- MgRb2H4 (space group I4/mmm, no. 139), lattice fixed to that of Cs2MgH4: G0W0+BSE binding energy Eb of the lowest-energy direct exciton 0.750 eV, first bright exciton energy EX 5.004 eV, n_BSE(589 nm) 1.792
- HCFC-31 (space group P2_1, no. 4), at 2 gigapascals: HSE06+BSE binding energy Eb of the lowest-energy direct exciton 2.957 eV, first bright exciton energy EX 6.803 eV, n_BSE(589 nm) 1.664
- carbon disulfide (space group Pa-3, no. 205): HSE06+BSE binding energy Eb of the lowest-energy direct exciton 3.309 eV
- CdMg5O6 (space group P-6m2, no. 187): HSE06+BSE binding energy Eb of the lowest-energy direct exciton 0.689 eV, first bright exciton energy EX 2.586 eV, strong optical absorption onset E_onset at 10 μm⁻¹ 2.515 eV
- silica (space group C2, no. 5), ε_biax = -1.6% in the (010) plane: G0W0+BSE binding energy Eb of the lowest-energy direct exciton 1.319 eV, n_BSE(589 nm) 1.476; vs experimental value: unstrained SiO2 (amorphous): refractive index 1.46 (glass); unstrained SiO2 (α-quartz, P3121): exciton binding energy 0.6 eV (single crystal, approximate, absorption edge minus first exciton peak)
- silver tetrachloroaluminate (space group I-4, no. 82): HSE06+BSE binding energy Eb of the lowest-energy direct exciton 1.838 eV, first bright exciton energy EX 3.657 eV, n_BSE(589 nm) 1.733
- GaHgBr4 (space group P-1, no. 2): G0W0+BSE binding energy Eb of the lowest-energy direct exciton 0.760 eV, first bright exciton energy EX 3.690 eV, n_BSE(589 nm) 2.077
- Li2NaBN2 (space group I4/mmm, no. 139): HSE06+BSE binding energy Eb of the lowest-energy direct exciton 0.829 eV, n_BSE(589 nm) 1.947